Task: estimate the PET-OMAD-S (machine-learned potential) result for Mo1 Si4 Ta1 Ti2 (#25) (+0.75% equibiaxial strain in (001)).
Answer: volume 14.7 Å³ per atom

Q: What does GGA-PBE give for As1 Ca1 Mn2 P1 (#156) (at a pressure of 4 GPa)?
A: The largest spin moment on one atom is 3.227 μB.

Q: What does GFN1-xTB (tight binding) give for zinc-blende GaN (#216) (+2.25% strain along [111], no Poisson relaxation)?
A: The energy relative to the unstrained cell is 3.749 meV/atom and the uniaxial stress, positive in tension is 4.032 GPa.

Q: What does MACE-MPA-0 (machine-learned potential) give for K1 Nb2 O6 Sc1 (#123)?
A: The elastic constant C11 is 327.9 GPa, the elastic constant C12 is 106.6 GPa, the elastic constant C13 is 94.67 GPa, the elastic constant C33 is 376.0 GPa and the elastic constant C44 is -163.1 GPa.